When Li4Mg2GaAl in Cmm2 is calculated with DFT (r2SCAN), the phonon-limited mass resistivity at room temperature is 18.9 μΩ cm g/cm³. We ran DFT (r2SCAN) on the (0001) surface of BaMgPd2O6 in P-31m and found that its ionization energy is 2.76 eV.